DFT results

Q: What does HSE06 give for V3WTi2C6 in P-3m1?
A: The calculated band gap is 0.00 eV.

Task: estimate the PET-OMat-S (machine-learned potential) result for Nb3Ru4Pt in I4/mmm.
Answer: formation energy -0.17 eV/atom

Task: estimate the r²SCAN result for Ru7Pt in P-6m2.
Answer: density of states within about 0.2 eV of the Fermi level 0.835 states/eV per atom

In experiments on PtS (tetragonal, B17, P42/mmc), the band gap is 0.64 eV (polycrystal, thermal gap, p-type).
Q: What does GW (G₀W₀@PBE) give for PtS in P42/mmc (+1.5% biaxial strain in the (001) plane, other dimensions held)?
A: The calculated band gap is 1.11 eV.

Task: estimate the PET-OMat-S (machine-learned potential) result for V2RhPd in P4/mmm.
Answer: elastic constant C44 122.1 GPa, Poisson's ratio (Hill average) 0.295, longitudinal speed of sound in a polycrystal 5.894 km/s, transverse speed of sound in a polycrystal 3.179 km/s and elastic Debye temperature 438.9 K

Q: What does SevenNet-0 (machine-learned potential) give for Y2AuPd3 in P4mm?
A: The shear modulus (Hill average) is 20.77 GPa, the Young's modulus (Hill average) is 58.29 GPa, the elastic constant C11 is 108.7 GPa, the elastic constant C12 is 89.56 GPa, the elastic constant C13 is 90.09 GPa and the elastic constant C33 is 168.3 GPa.

Task: estimate the HSE06+D3(BJ) result for MgAl2SnO6 in P-3m1.
Answer: onset of strong absorption (10 per μm) 6.221 eV, reflectance at 589 nm 7.571 %, refractive index at 589 nm 1.758, extinction coefficient at 589 nm 0.036, refractive index at 193 nm 1.982 and extinction coefficient at 193 nm 0.202

Q: What does HSEsol give for Ag2Ge3 in P63/mmc (remark: doubtful: it relaxed to a cell whose proportions differ from the given one's by over 8%)?
A: The volume is 19.5 Å³/atom.

Q: What does HSE06+BSE give for ZnCdAl4O8 in F-43m (at 8 GPa)?
A: The refractive index at 589 nm with excitons is 1.866.

Task: estimate the r²SCAN result for YIn3N4 in Pm-3m (on the lattice of ScIn3N4).
Answer: bulk modulus 233 GPa

Q: What does WC give for Ni3Cu3Sn2 in Pmmm (remark: doubtful: it includes the strain energy of another functional's geometry)?
A: The formation energy is -0.04 eV/atom.

Task: estimate the SevenNet-l3i5 (machine-learned potential) result for CoCu5Ni2 in I4/mmm.
Answer: volume 11.4 Å³/atom

Task: estimate the MS0 result for Ca2AuO2Cl in R-3m (+2% biaxial strain in the (0001) plane, other dimensions held).
Answer: mean electron effective mass 0.56 m_e

Task: estimate the TM result for Ru2FeAl in Fm-3m (-0.8% biaxial strain in the (110) plane) (remark: not the ground state).
Answer: net magnetic moment 0.77 μB/atom

Task: estimate the HSE06+D3(BJ) result for C2Cl3N in P21/c (at 1.5 GPa).
Answer: calculated smallest direct gap 5.796 eV and hole mass (harmonic mean over directions) 2.656 m_e

Q: What does PBEsol give for Ta2Fe3Co in R-3m (spins parallel)?
A: The volume is 12.4 Å³/atom.

Q: What does r²SCAN give for AgCuHgGeSe4 in Ama2?
A: The volume is 25.1 Å³/atom.

Task: estimate the MS0 result for Zr3Co2Cu in P4/mmm.
Answer: calculated band gap 0.00 eV

Q: What does SCAN give for FeSi-type PtAl (-2.4% uniaxial strain along [001], other dimensions held)?
A: The density of states within about 0.2 eV of the Fermi level is 0.175 states/eV per atom.

Task: estimate the r²SCAN result for IrPtAg2Al4 in P4mm (-1.5% uniaxial strain along [100]).
Answer: calculated band gap 0.00 eV

Q: What does PET-OMAD-S (machine-learned potential) give for TaNbRu2Cu4 in Pmm2 (+1% uniaxial strain along [001])?
A: The volume is 13.5 Å³/atom.

Q: What does rSCAN give for orthorhombic CsPbBr3 (-0.8% uniaxial strain along [010])?
A: The median energy of the optical transitions is 6.359 eV.

Task: estimate the HSE06 result for CsRb2AsO4 in I-42m.
Answer: volume 22.4 Å³/atom

Q: What does LDA give for InBN2 in P-3m1?
A: The density of states within about 0.2 eV of the Fermi level is 0.261 states/eV per atom.